Computed values

| formula | case | functional | remark | minimum single-hop activation energy for Cl migration, q = -1 [eV] |
|---|---|---|---|---|
| interstitial Cl in amorphous Ga-Zn oxide (Ga:Zn = 1:1) | mean over sites | HISS | a learned potential made the glass; not checked against measurements; a lower hop is often missed; one hop doesn't show how mobile it is | 1.37 |